Simulation summary

* monoclinic TiV$_5$(110) in C2/m, 7.3 Å thick: r2SCAN+rVV10 E$_{vac}$ − E$_F$ 3.9 eV
* monoclinic Na$_2$HgF$_4$(001) in C2/m, 10.2 Å thick: r2SCAN meta-GGA surface energy per unit area 0.3 J/m^2
* Nb6MoRu in I4/mmm: DFT (PBEsol) (remark: without LO-TO splitting) highest phonon wavenumber at q = 0 (without LO–TO splitting) 252 cm⁻¹
* ordered GaTe$_{0.375}$Se$_{0.625}$, two-dimensional structure: r2SCAN meta-GGA (remark: doubtful) electron affinity (EA) 3.9 eV
* hexagonal TiPdAl in P6$_3$/mmc, neutral Al vacancy (V$_{Al}$), 36-site supercell, all Δμ = 0 relative to the elemental phases: PET-OMAD-S (machine-learned potential) formation energy 2.5 eV
* monoclinic Sn$_5$Ge$_5$Si$_2$ in Pm, In-for-Ge substitution (In$_{Ge}$) (next to 1 Ge and 3 Sn), 1/10 substitution: r2SCAN meta-GGA a 7.435 Å, b-axis length 4.251 Å, lattice constant c 10.51 Å, doped-site bond distance d$_{avg}$, averaged over the 4 nearest neighbours 2.712 Å, ΔV$_{atom}$/V$_{atom}$ 1.704 %
* tetragonal Gd$_2$AgZn(110) in P4/mmm, 5.1 Å thick: BEEF-vdW E$_{vac}$ − E$_F$ 3.3 eV
* Ruddlesden-Popper Ba2ZrO4 in I4/mmm, Ti substituting for Ba, 1 in 10: HSE06 hybrid DFT (remark: doubtful: the moment doesn't fit the electron count, so bands are partly filled on this k-mesh) calculated largest eigenvalue gap in the neighborhood of the Fermi level 3.130 eV, calculated ε(lowest unoccupied) − ε(highest occupied) 0.000 eV, total spin moment m$_s$ of the cell 1.502 μ_B, largest local magnetic moment (spin contribution) 0.996 μ_B
* merenskyite (palladium ditelluride): DFT-LDA density of states N(E) averaged over approximately E$_F$ ± 0.4 eV 0.468 states/eV per atom
* orthorhombic FePt$_3$Ni$_2$ in Cmmm, neutral Ni on the Pt site (Ni$_{Pt}$) (next to 2 Fe, 6 Ni and 4 Pt), 36-atom supercell: HSE06 hybrid DFT (remark: doubtful: the cells may be in different spin or electronic states, so their differences needn't come from the stated change) density of states N(E) averaged over approximately E$_F$ ± 0.4 eV 0.290 states/eV per atom, spin polarisation near the Fermi level -29.84 %, total spin moment m$_s$ of the cell 41.94 μ_B, largest local magnetic moment (spin contribution) 3.676 μ_B
* monoclinic ZnIn$_6$GeN$_8$ in Pm, neutral Ge on the In site (Ge$_{In}$) (site 6 of 6), 32-site supercell, all Δμ = 0 relative to the elemental phases: HSE06 hybrid DFT (remark: doubtful: it includes the strain energy of another functional's geometry) formation energy 0.1 eV
* tetragonal Zr$_5$BN$_4$ in I4/m, neutral Zr vacancy (V$_{Zr}$) (next to 1 B and 5 N), 30-atom supercell: DFT-LDA density of states N(E) averaged over approximately E$_F$ ± 0.4 eV 0.239 states/eV per atom
* cubic BaInO$_3$ in Pm$\bar{3}$m, neutral Ba on the In site (Ba$_{In}$), 35-site supercell, all Δμ = 0 relative to the elemental phases: DFT (PBEsol) formation energy 0.8 eV
* rhombohedral ordered K$_{0.5}$Li$_{0.5}$NbO$_3$ in R3: SevenNet-0+D3(BJ) (machine-learned potential) (remark: doubtful: the cell and its end members may not have kept one structure) enthalpy of mixing ΔH$_{mix}$ from the R3c end members LiNbO$_3$ and KNbO$_3$ 58.89 meV per atom
* tetragonal Ag$_5$Al$_4$ in I4/mmm: PET-OMat-S (machine-learned potential) elastic stiffness constant C$_{44}$ 16.07 GPa, ν (Hill average) 0.406, v$_L$ (polycrystal) 4.019 km s⁻¹, polycrystalline shear wave velocity 1.599 km s⁻¹, Debye temperature from elastic constants 210.3 K
* CaMnOS in Cmc21, (100) surface, 5.6 Å film: r2SCAN meta-GGA (remark: not the ground state) surface energy per unit area 0.9 J/m^2
* rhombohedral CoOsF$_6$(11$\bar{2}$0) in R$\bar{3}$, 13.0 Å thick: r2SCAN+rVV10 (remark: doubtful: the reference from which the result counts may be unsound) surface energy per unit area 0.9 J/m^2
* cubic HfCoNiGa in F$\bar{4}$3m: r2SCAN meta-GGA net spin moment 0.5 μ_B/atom
* orthorhombic TiNi (nitinol) in Immm: r2SCAN meta-GGA density of states N(E) averaged over approximately E$_F$ ± 0.4 eV 0.955 states/eV per atom
* Ti6NO2 in P-31m: DFT (PBEsol) V/N 12 Å3/atom
* orthorhombic Cs$_2$LiPO$_4$ in Cmc2$_1$, neutral Li vacancy (V$_{Li}$), 32-site supercell, all Δμ = 0 relative to the elemental phases: r2SCAN+rVV10 (remark: doubtful: it includes the strain energy of another functional's geometry) formation energy 5.0 eV
* tetragonal FeCo$_2$Al$_3$(110) in P4/mmm, 6.0 Å thick: DFT (PBEsol) density of states N(E) averaged over approximately E$_F$ ± 0.2 eV 0.837 states/eV per atom, spin polarisation near the Fermi level -39.92 %, largest local magnetic moment (spin contribution) 2.037 μ_B
* hexagonal LaZnAsN in P6$_3$mc, neutral N vacancy (V$_{N}$), 32-atom supercell: N12 density of states N(E) averaged over approximately E$_F$ ± 0.4 eV 0.651 states/eV per atom
* L12 Ni$_3$Fe in Pm$\bar{3}$m: vdW-DF-cx density of states N(E) averaged over approximately E$_F$ ± 0.4 eV 0.872 states/eV per atom, spin polarisation near the Fermi level -58.60 %, largest local magnetic moment (spin contribution) 2.796 μ_B; vs observed: ordered moment = 2.97 μB (Cu3Au type, for Fe, ordered, neutron diffraction)